Q: What does rev-vdW-DF2 give for Mo(PhEt)2 adsorbed on Mo(321) precovered with 5.4 CO per nm² (1.67 nm² cell, PhEt: ethylbenzene) (remark: this method missed its lab check on clean surfaces; an adsorbate's ring lies on the surface, and has nearly left its metal)?
A: The ΔE_ads (negative for stable adsorption) is -4.19 eV and the shift in adsorption energy vs. the clean surface (positive if weaker) is 1.56 eV.